According to PBEsol, the molybdenum chromium nitride Mo₃CrN₄ (P6̄m2, #187) has a formation energy per atom of -0.59 eV/atom. At the LDA level, a neutral As-on-Ga antisite in CuPt-ordered InGaAs2 (R3m) (28-atom cell) shows a calculated widest DOS gap near the Fermi level EF of 0.346 eV and a calculated occupied-unoccupied gap of 0.346 eV. In the lab, Ga0.5In0.5As (alloy) shows a band gap of 0.8 eV (polycrystal, 100 K, direct, n = 5e16 to 2.5e18 cm-3, photoconductivity). According to r2SCAN+D3(BJ), a neutral vacancy on the selenium sublattice (site 1 of 4) in ordered MoS₀.₇₅SeTe₀.₂₅ (Pm, #6) (24-atom cell, from the pure elements) has an E_form of 2.93 eV. According to PBEsol, a neutral vacancy on the nitrogen sublattice (site 4 of 6) in gallium aluminum nitride GaAl₂N₃ (Cm, #8) (24-atom cell) has an average outward displacement of the defect's nearest neighbors of -0.021 Å and a largest host-atom relaxation distance of 0.030 Å. According to PBE, P substituting for C (site 6 of 6) in TiSiC2 (P3m1) (1 in 18) (remark: doubtful: it includes the strain energy of another functional's geometry) has a substitution energy of 0.65 eV. According to PBE+D3(BJ), the (112̄0) surface plane of AgAl intermetallic (P6̄m2, #187) (4.5 Å film) has an E_vac − EF of 4.40 eV. At the HSE06@PBE level, a freestanding sheet of ordered InSe₀.₅S₀.₅ (R3m, #160) (2 layers) shows a calculated direct gap Eg,dir of 1.908 eV. At the PBE0@PBE level, a freestanding sheet of ordered GaTe₀.₂₅Se₀.₅S₀.₂₅ (P2/m, #10) (1 layer) (remark: doubtful) shows an ionization energy of 6.40 eV. At the PBE level, rock salt NbC (Fm3̄m, #225) shows a cell length a of 4.486 Å, a mass density of 7.722 g cm⁻³, a mean nearest-neighbour (NN) spacing of 2.243 Å and an average nearest-neighbor distance around Nb (CN = 6) of 2.243 Å. In experiments on it, a = 4.47 Å (fcc, 298 K) and the density is 7.8 g/cm³ (fcc, pyrolytic deposit). At the HSE06@PBE level, the (110) surface plane of ordered Ge₀.₂₅Si₀.₇₅ (Pmn2₁, #31) (10.4 Å film, hydrogen-capped) shows an E_vac − E_CBM of 3.33 eV. According to HSE06@PBE, the (010) surface plane of ordered Sn₀.₅Ge₀.₅O₂ (Cmmm, #65) (13.1 Å film) has an E_vac − E_CBM of 6.28 eV. At the PBE level, the (100) surface plane of Cu₃Al₄ intermetallic (C2/m, #12) (17.4 Å film) shows a surface energy of 1.04 J/m².